DFT results

Compound; Case; Functional; Remark; Result
low quartz (silica); zirconium dopant on a silicon site complexed with a missing oxygen atom, net spin 0 μB at charge +2 and 1 μB at charge +1, in a metastable form at charge +1; DD-r²SCAN; "it has rearranged away from the named sites; one charge is never the lowest (negative U); an unsure charge correction; such values missed their lab check"; "vertical emission energy for radiative electron capture at charge state +2 2.39 eV; vertical photoionisation energy for electron release from charge state +1 5.82 eV; vertical luminescence energy for valence-band hole capture, initial defect charge +1 4.76 eV; vertical absorption energy for exciting a valence band electron to the defect at charge +2 8.19 eV"
Co on Cu(111)-supported pseudomorphic bilayer Ru (one adatom); -; PBEsol; "the same calculation in r2SCAN+rVV10 missed its lab check on metal adatoms; the adatom is partly embedded, or the surface buckles under it; probably depends on the cell's size; the added element's arrangement is assumed"; energy change on adsorbing an isolated atom on the surface (negative if bound) -6.703 eV
monoclinic hafnium oxide; niobium dopant on a hafnium site complexed with a native oxygen interstitial, charge 0, spin 1/2, about C1 symmetry, nucleus: Nb with 7 O at 1.93 to 2.33 Å, part of the defect, 3.66 Å from the atom with the most spin; DD-PBE0 on HSE06 geometries; this charge is never the stable one; net unpaired spin inside the atomic Voronoi polyhedron -0.001 electrons
a-GaZnO (Ga:Zn = 1:5); "O atom (bonded to 1 Ga and 3 Zn; to 1 Ga and 2 Zn without the defect; 3.61 Å from the defect) at interstitial H (charge -1; as a hydroxyl; nearest metals Zn at 2.4 Å, Zn at 2.5 Å, Zn at 2.5 Å, Zn at 2.6 Å and Ga at 2.8 Å)"; HSE06 on r²SCAN geometries; "such values missed their lab check; a learned potential made the glass; metals trap two of the electrons, and in HSE06 such forms are almost never as stable as charge +1; includes a lasting rearrangement of the glass; the sign means little, as η is near 1"; C_Q(¹⁷O) 3.16 MHz